First-principles data

We ran HSE06 on r²SCAN geometries on an O atom (bonded to 1 In, 1 Ga and 2 Zn at 1.86 to 2.31 Å) in low-density amorphous InGaZnO4 (5.53 g/cm³) (quenched, defect-free, sample ID 2) (remark: such values missed their lab check; a learned potential made the glass) and found that its C_Q (e²qQ/h) of ¹⁷O is 3.81 MHz.